DFT results

Y3Bi2Se in P-3m1 by r2SCAN+rVV10 -> electronic density of states N(E_F) with SO coupling 0.30 per eV per atom